- orthorhombic Ag$_{2}$F$_{5}$H$_{2}$ (Immm, #71), (100) slab, film 5.3 angstroms in thickness: HSE06 (remark: doubtful: it includes the strain energy of another functional's geometry) surface energy 0.20 J/m2
- monoclinic GeNiTa$_{2}$ (P2$_{1}$/m, #11), (010) slab, film 3.6 angstroms in thickness: r²SCAN+rVV10 surface energy 2.68 J/m2
- AuCu2SiS4 (I-42m), (100) surface, 8.0 Å film: r²SCAN surface energy 0.52 J/m2
- monoclinic O$_{3}$TiW (C2/m, #12), (100) slab, film 20.8 angstroms in thickness: SCAN+rVV10 (remark: doubtful: it includes the strain energy of another functional's geometry) surface energy 1.53 J/m2
- tetragonal CuHf$_{4}$Zn$_{3}$ (P4/mmm, #123), (110) slab, film 9.1 angstroms in thickness: PBEsol surface energy 1.96 J/m2
- hexagonal Be$_{2}$Hf (P6/mmm, #191), (11-20) slab, film 9.4 angstroms in thickness: PBEsol surface energy 2.76 J/m2
- tetragonal Mn$_{5}$Nb$_{4}$Zr (P4/mmm, #123), (110) slab, film 6.5 angstroms in thickness: r²SCAN (remark: doubtful) surface energy 1.98 J/m2
- anti-B-sesquioxide-type Mg$_{3}$N$_{2}$, (100) slab, film 15.3 angstroms in thickness: HISS (remark: doubtful: it includes the strain energy of another functional's geometry) surface energy 1.66 J/m2
- Pt8PdAl2 (C2/m), (001) surface, 5.9 Å film: EAM (force field) surface energy 2.05 J/m2
- orthorhombic N$_{3}$TaZn$_{2}$ (Cmc2$_{1}$, #36), (100) slab, film 4.9 angstroms in thickness: PBEsol surface energy 1.12 J/m2
- InAl3P2Sb2 (P3m1), (11-20) surface, 6.3 Å film: LDA (remark: doubtful: it includes the strain energy of another functional's geometry) surface energy 0.71 J/m2
- Rb2K2CdP2 (R-3m), (11-20) surface, 8.7 Å film: r²SCAN surface energy 0.30 J/m2
- orthorhombic C$_{5}$Ta$_{4}$Ti (Immm, #71), (010) slab, film 4.4 angstroms in thickness: r²SCAN surface energy 1.89 J/m2
- tetragonal In$_{4}$Pd (P4/nbm, #125), (001) slab, film 11.6 angstroms in thickness: CHGNet 0.3.0 (machine-learned potential) surface energy 0.11 J/m2
- LaRuIn (P-62m), (10-10) surface, 19.3 Å film: HISS (remark: doubtful: it includes the strain energy of another functional's geometry) surface energy 0.87 J/m2
- KLiCu2Cl4 (I222), (001) surface, 12.0 Å film: PBEsol surface energy 0.10 J/m2